Calculated properties

compound, case, functional, isotropic ¹¹B hyperfine coupling constant [MHz], ¹¹B anisotropic hyperfine constant b (A∥ = a + 2b) [MHz], ¹¹B quadrupolar coupling constant CQ [MHz], ∫(ρ↑ − ρ↓) dV over the atom's Voronoi cell [electrons]
zinc-blende BN, "defect pair of a nitrogen vacancy and a carbon atom occupying a nitrogen lattice site (V_{N}–C_{N}), charge +1, spin 1/2, about Cs symmetry, nucleus: B with 3 N at 1.48 to 1.49 Å, 2.92 Å from the atom with the most spin, mean of 2 alike", DD-PBE0 on HSE06 geometries, 15.9, 10.4, 3.57, 0.183